Task: estimate the DD-r2SCAN result for a vacancy of Hf next to interstitial H in monoclinic HfO2 (space group P21/c) (net spin 0 μB at charge -1 and 1 μB at charge -2, in a metastable form at charge -2) (remark: one charge is never the lowest (negative U); one vibration describes it poorly; such values missed their lab check).
Answer: effective phonon energy ħΩ in charge state -1, along the -1/-2 configuration coordinate 89 meV, Huang–Rhys factor S for relaxation in charge state -2 from the geometry of charge state -1 130 and effective phonon energy ħΩ in charge state -2, along the -1/-2 configuration coordinate 33 meV

Task: estimate the DD-r2SCAN result for interstitial F next to interstitial H in wurtzite GaN (space group P63mc) (net spin 0 μB at charge +2 and 1 μB at charge +1) (remark: the same atoms are lower as another defect; it has rearranged away from the named sites; one vibration describes it poorly; such values missed their lab check).
Answer: effective phonon energy ħΩ in charge state +2, along the +2/+1 configuration coordinate 47 meV and effective phonon energy ħΩ in charge state +1, along the +2/+1 configuration coordinate 33 meV

Task: estimate the DFT-r2SCAN result for the (Oᵢ–Al_Ga) defect complex in GaInO₄Zn (space group P2/m, no. 10) (cation-ordered structure, total magnetic moment 0 μB for q = +2 and 1 μB for q = +1) (remark: one charge would lose its carrier to a band; one vibration describes it poorly; such values missed their lab check).
Answer: effective phonon energy ħΩ in charge state +2, along the +2/+1 configuration coordinate 36 meV and effective phonon energy ħΩ in charge state +1, along the +2/+1 configuration coordinate 30 meV

Q: What does DFT-r2SCAN give for the (Ti_Si–Mg_Si) defect complex in beta-N₄Si₃ (space group P6₃/m, no. 176) (spin magnetic moments of 0 and 1 μB in charge states 0 and -1, respectively, metastable in charge state -1) (remark: the spin is unsure; one vibration describes it poorly; such values missed their lab check)?
A: The effective phonon energy ħΩ in charge state 0, along the 0/-1 configuration coordinate is 83 meV, the Huang–Rhys factor S for relaxation in charge state -1 from the geometry of charge state 0 is 88, the effective phonon energy ħΩ in charge state -1, along the 0/-1 configuration coordinate is 34 meV and the FWHM at 0 K of the luminescence from electron capture by a centre of charge 0 is 0.71 eV.

Task: estimate the DFT-r2SCAN result for Be_Al in alpha-Al₂O₃ (spin state with total moment 3 μB for defect charge +2 and 2 μB for defect charge +1) (remark: the spin is unsure; one charge would lose its carrier to a band; such values missed their lab check).
Answer: effective phonon energy ħΩ in charge state +2, along the +2/+1 configuration coordinate 46 meV, lattice relaxation energy in charge state +1, starting from the relaxed structure of charge state +2 0.64 eV, Huang–Rhys factor S for relaxation in charge state +1 from the geometry of charge state +2 8.8, effective phonon energy ħΩ in charge state +1, along the +2/+1 configuration coordinate 47 meV and FWHM at 0 K of the luminescence from electron capture by a centre of charge +2 0.54 eV

Task: estimate the DFT-HSE06 result for Pd on Zr's site in monoclinic ZrO2 (space group P21/c) (net spin 2 μB at charge +2 and 1 μB at charge +1, in a metastable form at charge +1) (remark: the same atoms are lower as another defect; such values missed their lab check).
Answer: effective phonon energy ħΩ in charge state +2, along the +2/+1 configuration coordinate 29 meV, lattice relaxation energy in charge state +1, starting from the relaxed structure of charge state +2 0.91 eV, Huang–Rhys factor S for relaxation in charge state +1 from the geometry of charge state +2 24, effective phonon energy ħΩ in charge state +1, along the +2/+1 configuration coordinate 31 meV and FWHM at 0 K of the luminescence from electron capture by a centre of charge +2 0.45 eV

Task: estimate the DFT-r2SCAN result for N_O in rutile O₂Sn (space group P4₂/mnm, no. 136) (spin state with total moment 2 μB for defect charge +3 and 1 μB for defect charge +2) (remark: it has rearranged away from the named sites; one charge is never the lowest (negative U); one charge would lose its carrier to a band; such values missed their lab check).
Answer: effective phonon energy ħΩ in charge state +3, along the +3/+2 configuration coordinate 30 meV, lattice relaxation energy in charge state +2, starting from the relaxed structure of charge state +3 1.45 eV, Huang–Rhys factor S for relaxation in charge state +2 from the geometry of charge state +3 40 and effective phonon energy ħΩ in charge state +2, along the +3/+2 configuration coordinate 32 meV

Task: estimate the DFT-r2SCAN result for C_N in BN (space group F4̄3m, no. 216) (spin state with total moment 0 μB for defect charge +1 and 1 μB for defect charge 0) (remark: one charge would lose its carrier to a band; such values missed their lab check).
Answer: effective phonon energy ħΩ in charge state +1, along the +1/0 configuration coordinate 60 meV, lattice relaxation energy in charge state 0, starting from the relaxed structure of charge state +1 0.37 eV, Huang–Rhys factor S for relaxation in charge state 0 from the geometry of charge state +1 3.2, effective phonon energy ħΩ in charge state 0, along the +1/0 configuration coordinate 94 meV and FWHM at 0 K of the luminescence from electron capture by a centre of charge +1 0.57 eV

Task: estimate the HISS result for Y_Hf in hafnon (HfO₄Si) (spin state with total moment 1 μB for defect charge 0 and 0 μB for defect charge -1) (remark: such values missed their lab check).
Answer: effective phonon energy ħΩ in charge state 0, along the 0/-1 configuration coordinate 29 meV, lattice relaxation energy in charge state -1, starting from the relaxed structure of charge state 0 1.82 eV, Huang–Rhys factor S for relaxation in charge state -1 from the geometry of charge state 0 50, effective phonon energy ħΩ in charge state -1, along the 0/-1 configuration coordinate 33 meV and FWHM at 0 K of the luminescence from electron capture by a centre of charge 0 0.65 eV

Task: estimate the DFT-HSE06 result for La_Zr in HfO₄Zr (space group Pc, no. 7) (spin state with total moment 2 μB for defect charge +1 and 1 μB for defect charge 0) (remark: the same atoms are lower as another defect; such values missed their lab check).
Answer: effective phonon energy ħΩ in charge state +1, along the +1/0 configuration coordinate 29 meV, lattice relaxation energy in charge state 0, starting from the relaxed structure of charge state +1 1.41 eV, Huang–Rhys factor S for relaxation in charge state 0 from the geometry of charge state +1 38, effective phonon energy ħΩ in charge state 0, along the +1/0 configuration coordinate 32 meV and FWHM at 0 K of the luminescence from electron capture by a centre of charge +1 0.60 eV

Q: What does DD-r2SCAN give for V_La in rhombohedral AlLaO₃ (space group R3̄c, no. 167) (spin state with total moment 3 μB for defect charge 0 and 2 μB for defect charge -1) (remark: the spin is unsure; such values missed their lab check)?
A: The effective phonon energy ħΩ in charge state 0, along the 0/-1 configuration coordinate is 29 meV, the lattice relaxation energy in charge state -1, starting from the relaxed structure of charge state 0 is 1.40 eV, the Huang–Rhys factor S for relaxation in charge state -1 from the geometry of charge state 0 is 37, the effective phonon energy ħΩ in charge state -1, along the 0/-1 configuration coordinate is 32 meV and the FWHM at 0 K of the luminescence from electron capture by a centre of charge 0 is 0.57 eV.

Q: What does DD-r2SCAN give for the (Bi_Ge–As_Ge) defect complex in Ge (spin state with total moment 1 μB for defect charge +1 and 0 μB for defect charge 0) (remark: one charge is never the lowest (negative U); it has rearranged away from the named sites; one vibration describes it poorly; such values missed their lab check)?
A: The effective phonon energy ħΩ in charge state +1, along the +1/0 configuration coordinate is 10 meV and the effective phonon energy ħΩ in charge state 0, along the +1/0 configuration coordinate is 12 meV.

Q: What does DFT-HSE06 give for Zr on Si's site next to Zr on Si's site in alpha-quartz SiO2 (space group P3221) (net spin 1 μB at charge +1 and 0 μB at charge 0) (remark: it has rearranged away from the named sites; the pair isn't bound at some charges; one vibration describes it poorly; such values missed their lab check)?
A: The effective phonon energy ħΩ in charge state +1, along the +1/0 configuration coordinate is 21 meV, the Huang–Rhys factor S for relaxation in charge state 0 from the geometry of charge state +1 is 91, the effective phonon energy ħΩ in charge state 0, along the +1/0 configuration coordinate is 21 meV and the FWHM at 0 K of the luminescence from electron capture by a centre of charge +1 is 0.58 eV.

Q: What does DFT-r2SCAN give for Br_O in cubic In₂O₃ (spin state with total moment 1 μB for defect charge +2 and 0 μB for defect charge +1) (remark: one charge would lose its carrier to a band; such values missed their lab check)?
A: The effective phonon energy ħΩ in charge state +2, along the +2/+1 configuration coordinate is 16 meV, the lattice relaxation energy in charge state +1, starting from the relaxed structure of charge state +2 is 0.95 eV, the Huang–Rhys factor S for relaxation in charge state +1 from the geometry of charge state +2 is 36, the effective phonon energy ħΩ in charge state +1, along the +2/+1 configuration coordinate is 22 meV and the FWHM at 0 K of the luminescence from electron capture by a centre of charge +2 is 0.44 eV.

Q: What does DFT-HSE06 give for Zn_Ti in tetragonal O₃SrTi (spin state with total moment 1 μB for defect charge -1 and 0 μB for defect charge -2) (remark: one charge is never the lowest (negative U); depends on the cell's size; may include a distortion of the host itself; such values missed their lab check)?
A: The effective phonon energy ħΩ in charge state -1, along the -1/-2 configuration coordinate is 27 meV, the lattice relaxation energy in charge state -2, starting from the relaxed structure of charge state -1 is 1.46 eV, the Huang–Rhys factor S for relaxation in charge state -2 from the geometry of charge state -1 is 42, the effective phonon energy ħΩ in charge state -2, along the -1/-2 configuration coordinate is 30 meV and the FWHM at 0 K of the luminescence from electron capture by a centre of charge -1 is 0.61 eV.

Task: estimate the DFT-HSE06 result for Cu on Zn's site in ZnTe (space group F-43m) (net spin 1 μB at charge 0 and 0 μB at charge -1) (remark: such values missed their lab check).
Answer: effective phonon energy ħΩ in charge state 0, along the 0/-1 configuration coordinate 10 meV, lattice relaxation energy in charge state -1, starting from the relaxed structure of charge state 0 0.09 eV, Huang–Rhys factor S for relaxation in charge state -1 from the geometry of charge state 0 6.3, effective phonon energy ħΩ in charge state -1, along the 0/-1 configuration coordinate 11 meV and FWHM at 0 K of the luminescence from electron capture by a centre of charge 0 0.10 eV

Task: estimate the HISS result for Si on P's site in zinc-blende GaP (space group F-43m) (net spin 1 μB at charge 0 and 0 μB at charge -1) (remark: such values missed their lab check).
Answer: effective phonon energy ħΩ in charge state 0, along the 0/-1 configuration coordinate 21 meV, lattice relaxation energy in charge state -1, starting from the relaxed structure of charge state 0 0.30 eV, Huang–Rhys factor S for relaxation in charge state -1 from the geometry of charge state 0 9.7, effective phonon energy ħΩ in charge state -1, along the 0/-1 configuration coordinate 30 meV and FWHM at 0 K of the luminescence from electron capture by a centre of charge 0 0.24 eV